Compound	Symmetry	Case	Method	Remark	Result
Zr$_4$AuIn$_3$(110) surface	No. 123	8.8 Å film	PBEsol	-	density of electronic states g(E) within roughly 0.2 eV on either side of the Fermi level 0.972 states/eV per atom
Sc$_3$PdGa$_2$	-	(101)-oriented slab, about 9 Å thick ({310} on the underlying cubic axes)	PBEsol	-	vacuum work function 3.6 eV
HfNiSi$_3$(010) surface	No. 65	10.1 Å film	HISS	-	vacuum work function 5.7 eV
YZnNiGe2	I-4m2	(100) surface, 4.0 Å film	HSE06	doubtful	density of electronic states g(E) within roughly 0.2 eV on either side of the Fermi level 0.199 states/eV per atom
ordered Mg$_{0.2}$Zn$_{0.8}$	No. 12	neutral Zn-on-Mg antisite defect, 30-atom cell, Zn-rich	HSE06	doubtful: it includes the strain energy of another functional's geometry	E$_{form}$ 0.2 eV
Ba3Mg2Zn	P4/mmm	(101) surface, 11.7 Å film	HSE06	-	density of electronic states g(E) within roughly 0.2 eV on either side of the Fermi level 0.892 states/eV per atom
Sr$_2$CaO$_3$(10$\bar{1}$0) surface	No. 164	12.3 Å film	PBEsol	-	surface energy 1.6 J/m^2
Zr$_2$Nb$_2$CN	No. 99	-	r2SCAN	-	unit-cell edge length a 3.153 Å; cell parameter along the c axis 9.154 Å
Ta$_2$VO$_6$	No. 162	neutral H interstitial defect, 27-atom cell	r²SCAN+rVV10	-	total magnetic moment per cell 8 μ_B; maximum atom-resolved spin moment 2.565 μ_B
RbMn$_3$Cr$_2$S$_8$	No. 12	-	r2SCAN	doubtful: it includes the strain energy of another functional's geometry	mixing enthalpy with respect to C2/m RbCr$_5$S$_8$ and C2/m RbMn$_5$S$_8$ 4.549 meV/atom
ordered GaP$_{0.2}$As$_{0.6}$Sb$_{0.2}$	No. 8	Sn dopant on a Sb site, 1 in 5	r2SCAN	-	unit-cell edge length a 13.43 Å; lattice parameter b 4.000 Å; cell parameter along the c axis 9.941 Å; average of the 4 shortest interatomic distances from the doping site 2.586 Å; atomic volume change ΔΩ/Ω$_0$ -0.044 %
Sn$_3$PtS$_4$Se$_4$	No. 156	-	rVV10	-	unit-cell edge length a 3.796 Å; cell parameter along the c axis 22.98 Å